{"compound": "CdTaNO2", "space_group": "P4mm, tetragonal", "method": "r²SCAN", "CBM effective mass [mₑ]": 0.33}
{"compound": "SrCaMgPAs", "space_group": "Cmc21, orthorhombic", "system": "ε_biax = +3.6% in the (100) plane", "method": "GLLB-SC", "remark": "doubtful", "CBM effective mass [mₑ]": 0.23}
{"compound": "CO2", "space_group": "Pbcn", "method": "r2SCAN+rVV10", "CBM effective mass [mₑ]": 0.71}
{"compound": "AgBC4As4", "space_group": "P-43m, cubic", "method": "LDA", "CBM effective mass [mₑ]": 1.33}
{"compound": "C16H10CdN4O2", "space_group": "P-1, triclinic", "method": "r2SCAN+D3(BJ)", "remark": "doubtful", "CBM effective mass [mₑ]": 5.57}
{"compound": "Hg2GeTe4", "space_group": "I-42m, tetragonal", "method": "GLLB-SC", "CBM effective mass [mₑ]": 0.08}
{"compound": "NaLaZr2O6", "space_group": "R3, rhombohedral", "system": "cell parameters taken from NaLaTi2O6", "method": "PBEsol", "CBM effective mass [mₑ]": 1.90}
{"compound": "Ga2STe2", "space_group": "Imm2", "method": "PBEsol", "CBM effective mass [mₑ]": 0.29}
{"compound": "tellurium dioxide", "space_group": "C2/c, monoclinic", "system": "shear strain of +1.5% between the [100] and [010] directions", "method": "r2SCAN+rVV10", "CBM effective mass [mₑ]": 0.50}
{"compound": "LaAuO2", "space_group": "Pnnm, orthorhombic", "system": "ε_biax = +0.5% in the (010) plane", "method": "PBEsol", "CBM effective mass [mₑ]": 0.40}
{"compound": "skippenite (Bi2Se2Te)", "system": "ε_biax = +1.5% in the (11-20) plane", "method": "r2SCAN+D3(BJ)", "CBM effective mass [mₑ]": 0.16}
{"compound": "ZrSe2O6", "space_group": "P-3m1, trigonal", "system": "ε_biax = +1.5% in the (0001) plane", "method": "r2SCAN+D3(BJ)", "remark": "doubtful", "CBM effective mass [mₑ]": 0.82}